DFT results

Within PET-OMat-S (machine-learned potential), Zr2AuNiCu2In2 in P-4m2 is found to have a bulk modulus of 121 GPa.
ScZrTaO6 in P42nm (at 20 GPa) was studied in SevenNet-0 (machine-learned potential), where its volume equals 12 A^3/atom.